Formula	Symmetry	Functional	Result
ordered Mg0.8Zn0.2O	No. 87	r2SCAN	shear modulus 120 GPa; Young's modulus 293 GPa
Sc5Te2	C2/c	r2SCAN	energy of formation -0.67 eV per atom